First-principles data

Compound & Symmetry & Case & Theory & Remark & E_vac − E_CBM [eV] \\
\hline
BiSbSeTe2 & R3m, rhombohedral & atomically thin sheet, 1 layer & LAK & doubtful & 4.06 \\
beta-Ge3N4 & - & (0001)-oriented surface, 4.7 Å film & HSE06@PBE & - & 5.68 \\